Computed values

pristine GaP(110) surface, etch step *GaBr + HBr(g) → *GaBr-Br + H (on 1 P), where Br is shared with Ga (HBr splitting its H-Br bond; once the site has reacted with 1 HBr), in-plane supercell area: 1.25 nm2
functional: r²SCAN+rVV10
remark: the saddle covers only a later part of the step
r(Ga-Br) at the TS, bond formed: 2.77 Å
interatomic Br-H distance in the activated complex (bond cleaved by the reaction): 3.01 Å
lower bound on the imaginary frequency of the transition state: 60 cm-1

first intermediate of Si-Ge bond rupture in SiH₂(OH)-GeH₃ (cluster representation of SiGe) by HF₂⁻ and NH₄⁺ in water, 3 further explicit waters, etchant at 1 mol/L, its parts already together, associative path; at this point: adduct
functional: ωB97M-V/SMD//B3LYP-D4
Si(central)–Ge(leaving) Wiberg index: 0.95
IAO charge on the central Si atom: 0.91 e
charge of the departing Ge atom in the intrinsic atomic orbital basis: 0.18 e
Wiberg bond index of the newly formed Si–F bond: 0.26

gaseous BCl2(NCO), name: dichloro(isocyanato)borane
functional: binary-encounter-Bethe (BEB) theory on Hartree-Fock orbitals with an ωB97M-V threshold
remark: this method missed its lab check
peak total electron-impact ionisation cross-section: 11.1 Å²

Mn-substituted SiGe (F-43m, Ge-site dopant fraction 6.25%, dopant concentration 1.5×10²¹ cm⁻³), ordered alloy, periodic dopants in charge state q = 0, undoped lattice parameters from r2SCAN, w/o SOC
functional: HSE06 on r²SCAN geometries
remark: not checked against measurements; unreliable, as the coarse k-mesh may polarize the carriers falsely; its carriers are neither clearly free nor bound
spin magnetic moment per dopant atom: 3 μB
on-site magnetic moment of manganese: 3.86 μB
moment carried by the atoms neighbouring manganese: -0.43 μB

MoCl5 adsorbed on α-cristobalite SiO2(101) with 4.9 Si-CH3 per nm², coverage 0.61 per nm², intact
functional: RPBE-D3//r²SCAN+rVV10
remark: not checked against measurements; at best metastable, as a reacted form is lower in r2SCAN+rVV10
E_slab+ads − E_slab − E_ads,free: -0.45 eV

interstitial H near the interface of amorphous La2O3 on amorphous HfO2, 1.2 Å into the amorphous La2O3 from interface 1, bonded to 1 O at charge +1, bonded to 3 La at charge -1
functional: TASK
remark: one site in one model; a metastable level in HSE06; includes a wider rearrangement of the stack; the H stays a proton, with its electrons on the stack's own atoms; not converged with the cell's size; the same calculation in HSE06 missed its lab check
Fermi level above the amorphous La₂O₃ VBM at which charge states +1 and 0 have equal formation energy: 3.60 eV
Fermi level above the amorphous La₂O₃ VBM at which charge states 0 and -1 have equal formation energy: 0.92 eV

reaction Co(iPr-dad)2(g) + 2 SiH3Cl(g) → CoSi2(s) + 2 iPr-dad(g) + 2 H2(g) + 2 HCl(g), iPr-dad: 1,4-diisopropyl-1,4-diazabutadiene
functional: ωB97M-V with measured sublimation enthalpies and rev-vdW-DF2's formation energy of the solid
remark: this method missed its lab check
ΔH_298K for the reaction: 0.22 eV

Al(CH₃)ClF on the Al-terminated (110) surface of D0₂₃ ZrAl₃
functional: detailed balance with unit sticking on optB88-vdW//rev-vdW-DF2
remark: the same calculation in rev-vdW-DF2 missed its lab check on binding energies
log10 of the desorption rate constant in s⁻¹ at 200 °C: -3.1
log10 of the desorption rate constant in s⁻¹ at 300 °C: 0.4
log10 of the desorption rate constant in s⁻¹ at 400 °C: 2.9

elementary step HfBr₄* + H* → HfBr₃* + HBr* on HfSi(210) with Si termination (b < c < a setting)
functional: harmonic transition-state theory on r²SCAN+rVV10//rev-vdW-DF2
remark: the same calculation in rev-vdW-DF2 missed its lab check on barriers; the saddle is only one stage's, and another may be higher; DFT didn't follow the whole path
base-10 logarithm of the per-site forward rate constant in s⁻¹ at 200 °C and unit coverages: -8.3
base-10 logarithm of the per-site forward rate constant in s⁻¹ at 300 °C and unit coverages: -4.5
base-10 logarithm of the per-site forward rate constant in s⁻¹ at 400 °C and unit coverages: -1.8
300 °C reverse rate constant per site at unit coverages, log10(k/s⁻¹): 7.3

gaseous AlF3(SMe2), name: (dimethyl sulfide)trifluoroaluminium
functional: binary-encounter-Bethe (BEB) theory on Hartree-Fock orbitals with an ωB97M-V threshold
remark: this method missed its lab check
peak total electron-impact ionisation cross-section: 12.8 Å²

amorphous oxide of Ga and Zn in the atomic ratio 1:1, O atom (neighbours Ga at 1.82 Å (which has 4 O), Zn at 1.91 Å (4 O), Zn at 2.04 Å (4 O)), quenched structure 7, no defects, broadening of 1 eV, energy axis shifted so the ZnO peak matches experiment
functional: LAK with a full core hole on r²SCAN geometries
remark: such values missed their lab check; a learned potential made the glass
E_onset (O K-edge, σ = 0.25 Mb): 531.89 eV
spectral centroid Ec of the oxygen K-edge absorption in the range 528 to 548 eV: 538.40 eV
1st peak energy in O K-XANES (of 3 peaks): 533.6 eV
energy of the 2nd of 3 peaks in the O K-edge XANES: 536.8 eV
O K-edge XAS peak energy E_peak (3rd of 3): 544.6 eV

RuH₂(PF₃)₄* dissociation into RuH₂(PF₃)₃* and PF₃* on O-precovered Ru(0001) (7.5 O/nm²), periodic surface cell of 1.59 square nanometres
functional: harmonic transition-state theory on r²SCAN+rVV10//rev-vdW-DF2
remark: the same calculation in rev-vdW-DF2 missed its lab check on clean surfaces' barriers; an earlier saddle may be higher; may be too fast, as any rise to the separated fragments isn't counted; further bonds break past the saddle
log10 γ (reaction probability per gas-phase collision with the surface, no blocking by the layer, 300 °C): 0.0

amorphous In-Ga-Zn oxide (In:Ga:Zn = 2:3:1), O atom (neighbours Ga at 1.87 Å (which has 4 O), Zn at 2.03 Å (4 O), In at 2.19 Å (4 O); 2.61 Å from the defect) at interstitial H (charge -1; as H on metal; nearest metals Ga at 1.6 Å, In at 1.9 Å, Ga at 2.9 Å, In at 3.3 Å and Ga at 3.4 Å)
functional: LAK on r²SCAN geometries
remark: such values missed their lab check; a learned potential made the glass; usually not the lowest form at this charge; includes a lasting rearrangement of the glass
¹⁷O C_Q: 5.63 MHz
quadrupolar asymmetry: 0.21

amorphous oxide of In and Zn in the atomic ratio 5:1, O atom (bonded to 3 In and 1 Zn; 2.81 Å from the defect) (the higher in coupling of 2 such) at an O vacancy with one H 4.1 Å away (charge +1; as H on metal; the missing O was bonded to 4 In; the metals nearest to the vacant site are In at 2.2 Å, In at 2.3 Å, In at 2.5 Å, In at 2.7 Å and Zn at 2.9 Å)
functional: r²SCAN
remark: such values missed their lab check; a learned potential made the glass; the sign means little, as η is near 1
¹⁷O C_Q: -1.43 MHz
quadrupolar asymmetry: 0.93

interstitial oxygen in amorphous indium gallium zinc oxide (In:Ga:Zn = 2:1:2), where the defect of charge 0 is a peroxide species, first O coordinated to Ga at 1.88 Å and In at 2.24 Å, second to In at 2.19 and 2.24 Å, EF at the bottom of the conduction band, with respect to 1/2 O₂
functional: r²SCAN
remark: a learned potential made the glass; not checked against measurements, and a related check on crystals missed; one site in one model; includes a lasting rearrangement of the glass
formation energy at charge -2: -0.55 eV

cubic Ni (nickel) in Fm3̄m, type-B ledge (close-packed, with a triangular microfacet as its riser) on the (111)-oriented surface, non-reconstructed (553) vicinal slab, 1 ML step height, 9.2 Å terrace width
functional: PBEsol
reduction in step energy per period due to relaxation: 55 meV
excess broken bonds over the flat terrace per repeat unit of the step edge (bond length ≤ 2.94 Å): 2
repeat distance along the step: 2.45 Å
step height h: 2.00 Å

gaseous GeBr3I, name: tribromoiodogermane
functional: binary-encounter-Bethe (BEB) theory on G0W0 levels//ωB97X-D3(BJ)
remark: not checked against measurements
electron-impact ionisation rate coefficient for Maxwellian electrons at kT = 2 eV: 7.1e-16 m³/s
electron-impact ionisation rate coefficient for Maxwellian electrons at kT = 3 eV: 5.9e-15 m³/s
electron-impact ionisation rate coefficient for Maxwellian electrons at kT = 5 eV: 3.7e-14 m³/s
electron-impact ionisation rate coefficient for Maxwellian electrons at kT = 10 eV: 1.7e-13 m³/s

diamond-cubic Ge in Fd-3m, Cd on Ge's site, at the measured lattice, charge 0, spin 1, about C3v symmetry, nucleus: Ge with 4 Ge at 2.44 to 2.45 Å, 3.93 Å from the atom with the most spin, mean of 3 alike
functional: DD-PBE0 on HSE06 geometries
remark: probably depends on the cell's size; sensitive to the k-mesh; the isotropic part lacks core polarization
⁷³Ge Fermi contact hyperfine interaction: -0.94 MHz
⁷³Ge anisotropic hf coupling A_aniso (A∥ = A_iso + 2A_aniso): -0.64 MHz

a-GeSe, reaction Ge-Se + NH3 → Ge-NH2 + H-Se of one molecule with one Ge-Se bond, one typical 2.4 Å bond, attacked Ge coordination: 2 Se + 2 Ge, leaving Se coordination: 2 Ge, angle at leaving Se: 96°
functional: rev-vdW-DF2 on r²SCAN+rVV10 geometries
remark: the same calculation in r2SCAN+rVV10 missed its lab check on reaction energies; a learned potential made the glass; other bonds change too; the attacked bond doesn't fully break
reaction energy relative to the gas-phase molecule and the pristine glass (negative = exothermic): 1.09 eV

pair of neutral Hf and Hg atoms in vacuum, classical trajectories on the repulsive branch of the lowest potential curve found, at the stated c.m. energy
functional: scalar-relativistic MP2
remark: not checked against measurements
momentum-transfer cross section at 100 eV: 5.62 Å²
momentum-transfer cross section at 300 eV: 3.69 Å²

surface reaction CoCl₂(ads) → CoCl(ads) + Cl(ads) on Al/Co-terminated CoAl(110) initially covered with C₂H₅ at 5.5 per nm², periodic surface cell of 0.91 square nanometres
functional: rev-vdW-DF2
remark: this method missed its lab check on clean surfaces' barriers; the program warned about an electronic state; the layer rearranges into a higher form than its reference, and a lower one may exist; the saddle has no imaginary mode on a rigid slab; the search may have missed a lower arrangement of the layer
ETS − E(separately adsorbed products): 1.18 eV

bilayer of WSiGeN4 (N-Ge-N-W-N-Si-N from the bottom) on MoSi2N4 in AbBcBbA BaAcAaB stacking, bottom-up stacking notation, uppercase anions, strained into a commensurate 1×1 cell
functional: r²SCAN+rVV10
remark: not checked against measurements
interlayer spacing d (between the facing atomic planes): 2.843 Å
ΔV (top vacuum − bottom vacuum): 618.9 mV
frequency of the shearing vibration between rigid layers: 22.4 cm-1
rigid-layer breathing mode frequency: 32.7 cm-1
net electron gain of the top layer from the bottom layer: -1.45 ×10¹² cm⁻²

bare (001) surface of C54-TiSi₂, C atom (in C9H24N3Ti; bonded to 3 H and N; C-N 1.47 Å; one of 2 alike) of reacted Ti(NEtMe)4 (split into C9H24N3Ti (on Si and Ti) and C3H8N (on Ti)), surface concentration Γ = 0.64 nm⁻²
functional: r²SCAN on r²SCAN+rVV10 geometries
remark: the thin slab distorts; the surface is metastable, as it has a lower form; other products may be lower
Bader atomic charge q(C) in the electronic ground state: 0.31 e
Q_Bader of C (final state, incl. core-hole charge): -0.81 e
adsorbate Bader electron gain in the core-hole state (overstates charge transfer): 0.51
range of initial-state C 1s core-level shifts among like atoms (max − min): 0.14 eV

amorphous InGaZnO₄ quenched at 3 K/ps, O atom (bonded to 1 In, 2 Ga and 1 Zn; 2.96 Å from the defect) at interstitial H (charge -1; as H on metal; nearest metals Zn at 1.6 Å, Ga at 1.7 Å, Zn at 3.0 Å, Ga at 3.2 Å and In at 3.3 Å)
functional: r²SCAN
remark: not checked against measurements; a learned potential made the glass; usually not the lowest form at this charge; without the cell's charged background, about 0.2 eV higher per unit of positive charge; with the core hole its sign may differ
O 1s XPS binding energy shift (initial-state approximation) referenced to the mean of all O sites in the defect-free film: 1.11 eV
O 1s binding energy shift in the initial-state approximation, relative to the same atom without the defect: 0.20 eV

gas-phase abstraction pathway from SiCl(CH₃)₃ + NH₂ to SiCl(CH₂)(CH₃)₂ + NH₃
functional: CCSD(T)//ωB97X-D3(BJ)
remark: the same calculation in ωB97M-V missed its lab check on activation energies
Δ‡H at 298 K (doublet PES, referenced to separated reactants): 34.7 kJ/mol

β-Si3N4(0001) with 6.0 NH2 and 6.0 NH per nm², band of the free N-H stretch of hydrogen-bonded NH2 bonded to Hf and Si (one mode per cell) at the reacting site after the step N-H* + HfBr4 → N-HfBr3* + HBr, 1.5 nm² cell
functional: rev-vdW-DF2
remark: not checked against measurements; the product may have lower forms
infrared band strength per cell for out-of-plane polarisation: 9.4 km/mol

amorphous Ga₂O₃, Ga atom (bonded to 5 O; 3.57 Å from the defect) at interstitial H (charge +1; as a hydroxyl; nearest metals Ga at 2.4 Å, Ga at 2.4 Å, Ga at 2.6 Å, Ga at 2.7 Å and Ga at 3.4 Å)
functional: HSE06 on r²SCAN geometries
remark: such values missed their lab check; a learned potential made the glass; the sign means little, as η is near 1
NQCC C_Q for Ga-71: 9.0 MHz

hydroxylated monoclinic ZrO2(001), with 7.5 bridging OH per nm², C atom (in C6H16HfN2; bonded to 3 H and N; one of 2 alike) of the adsorbed product of the step O-H* + O-Hf(NEtMe)3* → (O)2Hf(NEtMe)2* + HNEtMe (earlier: Hf(NEtMe)4 binds at O-H and loses NEtMe as HNEtMe), coverage 0.93 per nm²
functional: r²SCAN+rVV10
remark: the product may have lower forms
length of the C–H bond: 1.10 Å
length of the C–N bond: 1.45 Å
z − z(top heavy atom of the adsorbate-free surface): 3.2 Å

a-In–Ga–Zn–O with cation ratio In:Ga:Zn = 2:1:1, In atom (bonded to 5 O; 3.00 Å from the defect) at an O vacancy (charge 0; the missing O was bonded to 1 In and 2 Ga; nearest metals Ga at 1.1 Å, Ga at 1.7 Å, In at 2.6 Å, In at 3.0 Å and Zn at 3.3 Å)
functional: r²SCAN
remark: not checked against measurements; a learned potential made the glass; with the core hole its sign may differ
In 1s XPS binding energy shift (initial-state approximation) referenced to the mean of all In sites in the defect-free film: 0.41 eV
In 1s binding energy shift in the initial-state approximation, relative to the same atom without the defect: 0.01 eV

gaseous BH(NMe3), name: hydrido(trimethylamine)boron
functional: binary-encounter-Bethe (BEB) theory on G0W0 levels//ωB97X-D3(BJ)
remark: this method missed its lab check; a ground state's spin is unsure
peak total electron-impact ionisation cross-section: 14.8 Å²

bare θ-TaN(0001), Ta termination, ordered monolayer of the phosphonic acid C6H7O3P (R-PO(OH)2 → RPO3H* + ½ H2, R = phenyl)
functional: r²SCAN+rVV10 on rev-vdW-DF2 geometries
remark: not checked against measurements; the uncoated surface has a lower, rebuilt form; a small difference, which magnifies errors; at one density or more, a packing with broken molecules is lower, so the layer may not last; at one density or more, not every molecule is bonded to the surface; at one density or more, a ring has leant over, and binds through its carbons; at one density or more, a proton has passed between the heads, so the equation gives their average form
grafting energy per additional molecule between grafting densities of 3.84 and 4.48 nm⁻² (negative = favourable): -2.2 eV

La atom inserted into amorphous Ta₄N, largest interstitial voids as initial sites, relaxed, arithmetic mean over sites
functional: RPBE on r²SCAN geometries
remark: not checked against measurements; a learned potential made the glass
solution energy with respect to elemental bulk La: 2.07 eV